Simulation summary

hybrid DFT (HSE06) gives Mo3W3Pt2 [C2] a density of electronic states g(E) within roughly 0.4 eV on either side of the Fermi level of 0.598 states/eV per atom, a shear modulus (VRH average) of 106.2 GPa, a Young's modulus E in the Hill approximation of 284.7 GPa, a highest phonon frequency at q = 0 for the cell used in the calculation of 244.5 cm^-1, an E_mix (ref. Mo3Pt and W3Pt, both P2/m) of -3.925 meV/atom and a Poisson's ratio (Hill) of 0.341. HSE06+D3(BJ) predicts that Zr3S5Te [P3m1] has a computed band gap of 0.00 eV. AM05 gives InPSnS [R3m] (remark: doubtful: it includes the strain energy of another functional's geometry) a formation energy per atom of -0.13 eV atom⁻¹. vdW-DF3-opt1 predicts that Cu2ZnSnS3Se [P1] (remark: doubtful: the gap is so narrow that the bands may be crossed or inverted) has a computed smallest direct gap of 0.043 eV. optB88-vdW gives La2S2Se [Immm] a computed band gap of 2.08 eV. r2SCAN+D3(BJ) gives WSeTe [Pm] an avg. NN distance at the W site (6 neighbors) of 2.626 Å. DFT (PBEsol) predicts that VMoPtNi [Pmmm] (remark: without LO-TO splitting) has a highest optical phonon frequency at Γ of 255 cm^-1. WC predicts that LiNi2Si [Fm-3m] has a formation energy per atom of -0.53 eV atom⁻¹. DFT (LDA) gives K2Ti2F4BrCl3 [I4mm] a magnetic moment per atom of 0.17 μB per atom. DFT (r2SCAN) gives Au2ZnGeS3Te [Cm] a formation energy per atom of -0.25 eV atom⁻¹. hybrid DFT (HSE06) gives CaYPt2 [P4/mmm] a lowest optical phonon frequency at Γ (imaginary shown as negative) of 70.14 cm^-1. DFT (PBEsol) gives Sr5Ga [P4/mmm] a computed band gap of 0.00 eV. GW (G0W0 from r2SCAN) gives MgSiS3 [R-3] a computed smallest direct gap of 3.291 eV. hybrid DFT (HSE06) predicts that Rb2AuBr [R-3m] (same cell size and shape as Rb2AuCl) has a computed smallest direct gap of 3.568 eV. HSE06+D3(BJ) gives Sb4O2S2TeSe [Cm] a mean atomic volume of 22.0 Å³/atom. HSE06+D3(BJ) predicts that In2Ga2Se3Te [Cm] (+1% biaxial strain in the (100) plane) has a lowest optical phonon frequency at Γ (imaginary shown as negative) of 45.36 cm^-1.